Simulation summary

cubic CoW (space group Pm-3m, No. 221) by r2SCAN+SOC (remark: not the ground state) => density of states within about 0.2 eV of the Fermi level 0.694 states/eV per atom, largest spin moment on one atom 1.796 μB, largest orbital moment on one atom, in size 0.106 μB
tetragonal Hf2RhAu3 (space group P4mm, No. 99), +0.5% uniaxial strain along [110] by LAK => density of states within about 0.2 eV of the Fermi level 0.407 states/eV per atom
tetragonal CaAg2GaS4 (space group I-42m, No. 121), on the lattice of SrAg2GaS4 by DFT-PBEsol => density of states within about 0.2 eV of the Fermi level 0.325 states/eV per atom
hexagonal CuInBi (space group P6_3mc, No. 186), on the lattice of AuInBi by DFT-r2SCAN => density of states within about 0.2 eV of the Fermi level 0.494 states/eV per atom
tetragonal BaHgAsH (space group P4/nmm, No. 129), -1% biaxial strain in the (001) plane by MGGAC => density of states within about 0.2 eV of the Fermi level 0.046 states/eV per atom
cubic MgSc2Al (space group Fm-3m, No. 225) by DFT-PBEsol => density of states within about 0.2 eV of the Fermi level 0.659 states/eV per atom, mean Fermi velocity 3.087 10⁵ m/s, shear modulus (Hill average) 44.40 GPa, Young's modulus (Hill average) 109.4 GPa, elastic constant C11 92.96 GPa, elastic constant C12 55.62 GPa
orthorhombic ordered Zr0.5Ti0.5NbN2 (space group Pmmm, No. 47), on the lattice of ZrTiV2N4 by DFT-r2SCAN => density of states within about 0.2 eV of the Fermi level 0.406 states/eV per atom
LaAu2Zn2 (space group I4/mmm), +1% uniaxial strain along [001] by vdW-DF-cx => density of states within about 0.2 eV of the Fermi level 0.554 states/eV per atom
VRuSi (space group I4mm) by r2SCAN+D3(BJ)-ATM => density of states within about 0.2 eV of the Fermi level 0.570 states/eV per atom, mean Fermi velocity 3.722 10⁵ m/s, Drude plasma energy (mean over directions) 4.434 eV, Drude plasma energy (in the basal plane) 4.182 eV, Drude plasma energy (along c) 4.901 eV, resistivity times mean free path, ρλ (mean over directions) 10.94 10⁻¹⁶ Ω m²
tetragonal RhNi2Mg3 (space group P4/mmm, No. 123) by r2SCAN+rVV10 => density of states within about 0.2 eV of the Fermi level 0.364 states/eV per atom
orthorhombic ordered Cd0.75Hg0.25Se0.25Te0.75 (space group Amm2, No. 38) by DFT-PBEsol => density of states within about 0.2 eV of the Fermi level 0.298 states/eV per atom, shear modulus (Hill average) 16.51 GPa, Young's modulus (Hill average) 44.56 GPa, Poisson's ratio (Hill average) 0.350, longitudinal speed of sound in a polycrystal 3.014 km/s, transverse speed of sound in a polycrystal 1.449 km/s
FeCo2AlC (space group P4/mmm), -2% biaxial strain in the (100) plane by DFT-r2SCAN => density of states within about 0.2 eV of the Fermi level 0.396 states/eV per atom, spin polarisation near the Fermi level -10.71 %, largest spin moment on one atom 1.973 μB, energy relative to the unstrained cell 12.86 meV/atom, mean in-plane stress, positive in tension -10.35 GPa
orthorhombic Sc3AlO (space group Cmmm, No. 65) by r2SCAN+D3(BJ)-ATM => density of states within about 0.2 eV of the Fermi level 0.493 states/eV per atom
rhombohedral ScSnO2 (space group R-3m, No. 166), on the lattice of InSnO2 by HISS+SOC => density of states within about 0.2 eV of the Fermi level 0.106 states/eV per atom
rhombohedral Nb (space group R-3m, No. 166) by DFT-HSE06 => density of states within about 0.2 eV of the Fermi level 1.129 states/eV per atom, mean Fermi velocity 6.971 10⁵ m/s
tetragonal SrRhSi (space group P4/nmm, No. 129), on the lattice of SrCoSi by r2SCAN+rVV10 => density of states within about 0.2 eV of the Fermi level 0.431 states/eV per atom
orthorhombic ZrTaNb2N4 (space group Pmm2, No. 25) by HSEsol+SOC => density of states within about 0.2 eV of the Fermi level 0.295 states/eV per atom
orthorhombic Sc3GaO (space group Pmmm, No. 47) by AM05 => density of states within about 0.2 eV of the Fermi level 0.546 states/eV per atom, energy relative to the Pm-3m structure 99.25 meV/atom
rhombohedral IrPdO2 (space group R-3m, No. 166) by DFT-HSE06 => density of states within about 0.2 eV of the Fermi level 0.112 states/eV per atom, shear modulus (Hill average) 64.70 GPa, Young's modulus (Hill average) 176.4 GPa, elastic constant C11 293.2 GPa, elastic constant C12 137.5 GPa, elastic constant C13 172.7 GPa
cubic BaHg (space group Pm-3m, No. 221) by DFT (LDA) => density of states within about 0.2 eV of the Fermi level 0.656 states/eV per atom, mean Fermi velocity 7.114 10⁵ m/s
tetragonal HfPd6Zn (space group P4/mmm, No. 123), +0.75% biaxial strain in the (001) plane by DFT-r2SCAN => density of states within about 0.2 eV of the Fermi level 0.729 states/eV per atom, energy relative to the unstrained cell 0.600 meV/atom, mean in-plane stress, positive in tension 0.937 GPa
tetragonal NiAu2Zn3 (space group P4/mmm, No. 123) by DFT-PBEsol => density of states within about 0.2 eV of the Fermi level 0.343 states/eV per atom
tetragonal SrNiSnN (space group P4/nmm, No. 129) by DFT-HSE06 (remark: doubtful) => density of states within about 0.2 eV of the Fermi level 0.198 states/eV per atom
SrTaIr2Al (space group I-4m2), on the lattice of SrHfIr2Al by LAK => density of states within about 0.2 eV of the Fermi level 0.581 states/eV per atom